Crystal, Case, Theory, Remark, Energy of the overall reaction per atom removed [eV]
"surface-fluorinated α-Al2O3(0001), 15.3 F nm⁻²", "reaction Al* + 3 F* + H(Me2amd)(g) → Al vacancy + AlF2(Me2amd)(g) + HF(g) (Me2amd = N,N'-dimethylacetamidinate) at a top Al atom (originally bonded to 3 O and 3 F), surface area of 1.37 nm² per cell", RPBE//r2SCAN+rVV10, r2SCAN+rVV10 missed its lab check on which materials etch, 2.19
amorphous AlF3, "reaction Al* + 3 F* + 3 HNMe2(g) → Al vacancy + Al(NMe2)3(g) + 3 HF(g) at a top Al atom (originally bonded to 5 F), surface area of 1.39 nm² per cell", rev-vdW-DF2//r2SCAN+rVV10, r2SCAN+rVV10 missed its lab check on which materials etch; one site of one small amorphous model, 6.71
NiCl2 (10-14) surface, "reaction Ni* + 2 Cl* + en(g) → Ni vacancy + NiCl2(en)(g) (en = ethylenediamine) at a top Ni atom (originally bonded to 5 Cl), surface area of 1.44 nm² per cell", r2SCAN+rVV10, not checked against measurements, 1.04
β-ZrF4(-111), "reaction Zr* + 4 F* + CH4(g) → Zr vacancy + ZrF3(CH3)(g) + HF(g) at a top Zr atom (originally bonded to 6 F), 1.80 nm² cell", RPBE//r2SCAN+rVV10, r2SCAN+rVV10 missed its lab check on which materials etch, 2.84
CuCl2 (001) surface, "reaction Cu* + 2 Cl* + TMEDA(g) → Cu vacancy + CuCl2(TMEDA)(g) (TMEDA = tetramethylethylenediamine) at a top Cu atom (originally bonded to 4 Cl), surface area of 1.67 nm² per cell", r2SCAN+rVV10, not checked against measurements; a lower magnetic state may exist, 1.54
HfF4(100), "reaction Hf* + 4 F* + 2 pyridine(g) → Hf vacancy + HfF4(py)2(g) (py = pyridine) at a top Hf atom (originally bonded to 6 F), 1.52 nm² cell", HSE06-D3(BJ)//r2SCAN+rVV10, not checked against measurements, 1.11
fluorinated bixbyite In2O3(111) with 3.4 F/nm², "reaction In* + 3 F* + 3 H2(g) → In vacancy + InH3(g) + 3 HF(g) at a top In atom (originally bonded to 3 O and 3 F), surface area of 1.78 nm² per cell", ωB97M-V//r2SCAN+rVV10, r2SCAN+rVV10 missed its lab check on which materials etch, 7.65
m-HfO2(-111) chlorinated to 9.2 Cl per nm², "reaction Hf* + 4 Cl* + 2 HCOOH(g) → Hf vacancy + HfCl2(HCOO)2(g) + 2 HCl(g) at a top Hf atom (originally bonded to 4 O and 3 Cl), surface area of 1.31 nm² per cell", rev-vdW-DF2//r2SCAN+rVV10, r2SCAN+rVV10 missed its lab check on which materials etch; includes the strain of a crowded layer; may include a rearrangement of the surface, 0.90
fluorinated β-phase Ga2O3(010) with 11.6 F per square nanometre, "reaction Ga* + 3 F* + 3 H(Me2amd)(g) → Ga vacancy + Ga(Me2amd)3(g) + 3 HF(g) (Me2amd = N,N'-dimethylacetamidinate) at a top Ga atom (originally bonded to 3 F and 2 O), surface area of 1.37 nm² per cell", HSE06-D3(BJ)//r2SCAN+rVV10, "r2SCAN+rVV10 missed its lab check on which materials etch; the surface is metastable, as it has a lower form", 4.31
MgF2(110), "reaction Mg* + 2 F* + NH3(g) → Mg vacancy + MgF2(NH3)(g) at a top Mg atom (originally bonded to 5 F), 1.58 nm² cell", HSE06-D3(BJ)//r2SCAN+rVV10, not checked against measurements, 4.70
amorphous HfF4, "reaction Hf* + 4 F* + SiBr4(g) → Hf vacancy + HfF3Br(g) + SiFBr3(g) at a top Hf atom (originally bonded to 6 F), surface area of 1.39 nm² per cell", HSE06-D3(BJ)//r2SCAN+rVV10, r2SCAN+rVV10 missed its lab check on which materials etch; one site of one small amorphous model, 2.43
CaF2 (111) surface, "reaction Ca* + 2 F* + HCl(g) → Ca vacancy + CaFCl(g) + HF(g) at a top Ca atom (originally bonded to 7 F), surface area of 1.52 nm² per cell", HSE06-D3(BJ)//r2SCAN+rVV10, r2SCAN+rVV10 missed its lab check on which materials etch, 6.13